Computed values

perovskite modification of SrTiO3, (001) film clamped to the lattice of BaSnO3, space group Ima2, pseudocubic axes a ≤ b, single domain at 0 K and fixed strain
functional: DFT (LDA)
remark: the same calculation in r2SCAN+rVV10 missed its lab check; the cell is polar, so this may be a frozen ferroelectric's response; omits the quantum motion that keeps real SrTiO3 non-polar
mean static permittivity: 31.0
static permittivity normal to the film: 34.9
static permittivity along a: 29.1
static permittivity along b: 29.1
static permittivity along c: 34.9

HfO2 (polar orthorhombic Pca2₁) doped with La on 12.5% of the cation sublattice and charge-balanced by vacancies on 3.12% of O sites, relaxed lattice parameters and positions (zero stress), one Hf28La4O62 SQS, no configurational averaging
functional: DFT (LDA)
remark: the polar phase is strongly distorted
mean static permittivity (at fixed strain): 23.9
static permittivity along the long axis a (at fixed strain): 22.0
static permittivity along b (at fixed strain): 24.5
static permittivity along the polar axis c (at fixed strain): 25.4

perovskite SrTiO3 with 1 Sr replaced by Zn in a supercell of 4 formula units, stress-free, space group Pm, pseudocubic axes a ≤ b ≤ c, single domain at 0 K and fixed strain
functional: DFT (LDA)
remark: the same calculation in r2SCAN+rVV10 missed its lab check; the cell is polar, so this may be a frozen ferroelectric's response; omits the quantum motion that keeps real SrTiO3 non-polar
mean static permittivity: 57.5
static permittivity along a: 59.4
static permittivity along b: 86.8
static permittivity along c: 26.4

aluminum-doped tetragonal HfO2 (P42/nmc), 6.25% of cation sites, with O vacancies on 1.56% (compensating) plus 1.56% (uncompensated) of O sites, relaxed lattice parameters and positions (zero stress), one Hf30Al2O62 SQS, no configurational averaging
functional: DFT-PBEsol
remark: the same calculation in r2SCAN+rVV10 missed its lab check; the tetragonal cell is distorted, and is tetragonal only on average; the cell is held, and may deform if free
mean static permittivity (at fixed strain): 29.3
lowest principal static permittivity (at fixed strain): 21.9
middle principal static permittivity (at fixed strain): 31.6
highest principal static permittivity (at fixed strain): 34.5

MgO/BeO superlattice (rock salt, (001) orientation), 1 and 1 cation planes in turn, stress-free, space group P21, pseudocubic axes a ≤ b, single domain at 0 K and fixed strain
functional: r2SCAN+rVV10 with PBEsol's Born charges and ε∞
remark: not checked against measurements; the rock-salt cell is probably only metastable; r2SCAN+rVV10 misses the rise in permittivity seen in real (Be,Mg)O films
mean static permittivity: 7.61
static permittivity normal to the layers: 7.48
static permittivity along a: 8.18
static permittivity along b: 7.16
static permittivity along c: 7.50

TiO2 in the rutile structure with Gd on 2 of the Ti sites and 1 O site left vacant in 12 formula units, lowest in energy of the configurations sampled, zero-stress P1 structure, undistorted rutile axes a ≤ b, monodomain at 0 K with strain held fixed
functional: DFT (LDA)
remark: the same calculation in r2SCAN+rVV10 missed its lab check; the rutile cell is partly reconstructed; the rutile cell can't hold a distortion that may lower it; the cell is polar, so this may be a frozen ferroelectric's response; undoped rutile TiO2 comes out much too soft
mean static permittivity: 58.8
static permittivity along a: 32.1
static permittivity along b: 30.6
static permittivity along c: 114

tetragonal polymorph of Hf0.5Zr0.5O2 (P42/nmc) with tin replacing 6.25% of the host cations, relaxed lattice parameters and positions (zero stress), one Hf15Zr15Sn2O64 SQS, no configurational averaging
functional: DFT-PBEsol
remark: the same calculation in r2SCAN+rVV10 missed its lab check; functionals disagree widely
mean static permittivity (at fixed strain): 69.7
lowest principal static permittivity (at fixed strain): 21.1
middle principal static permittivity (at fixed strain): 85.5
highest principal static permittivity (at fixed strain): 102.6

Hf0.5Zr0.5O2 (polar orthorhombic Pca2₁) doped with Sr on 3.12% of the cation sublattice and charge-balanced by vacancies on 1.56% of O sites, (111) film, in-plane biaxial strain +2%, a single quasi-random Zr16Hf15SrO63 configuration
functional: DFT-r2SCAN
remark: not checked against measurements
mean static permittivity (at fixed strain): 26.7
static permittivity normal to the film (at fixed strain): 25.2
mean optical permittivity: 4.80
static permittivity along the long axis a (at fixed strain): 22.2
static permittivity along b (at fixed strain): 28.5
static permittivity along the polar axis c (at fixed strain): 29.5